| formula | space group | system | theory | remark | result |
|---|---|---|---|---|---|
| C (carbon) | Fd-3m, no. 227 | Zn_C, charge +1, 3 unpaired electrons | DFT (PBEsol) | its small supercell probably lowers the symmetry; from a small supercell, whose images affect the defect strongly | d(Zn–C) for the 4 closest C atoms 1.81 Å; Zn–C stretching force constant for the 4 nearest C neighbors 19.0 eV/Å² |
| 4H-silicon carbide | P63mc, no. 186 | Zn_Si, 4H polytype, hexagonal (h) Si site, neutral, 2 unpaired electrons | HSE06 hybrid DFT | rough, as its electronic state depends on the k-points | d(Zn–C) for the 2 closest C atoms 2.01 Å; Zn–C stretching force constant for the 2 nearest C neighbors 4.8 eV/Å²; Zn–C distance (3rd nearest C atom) 2.05 Å; Zn–C bond-stretching force constant k (3rd closest C atom) 4.8 eV/Å²; Zn–C distance (4th nearest C atom) 2.11 Å; spring constant along the line from zinc to the 4th closest carbon atom 2.0 eV/Å² |